First-principles data

At the r²SCAN+rVV10 level, a free-standing (001) film of 3 cation layers cut from rutile (P42/mnm) TiO2 (bare, held to its symmetry) (remark: not checked against measurements; keeps its phase only while its symmetry is held) shows a tensile (+) or compressive (−) surface stress along the cell's 4.58 Å axis of 2.16 N/m, a surface stress in the in-plane direction orthogonal to the 4.58 Å edge of the surface cell (positive values tensile) of 2.16 N/m and an absolute off-diagonal component of the surface stress tensor, with one axis along the 4.58 Å cell edge of 2.44 N/m.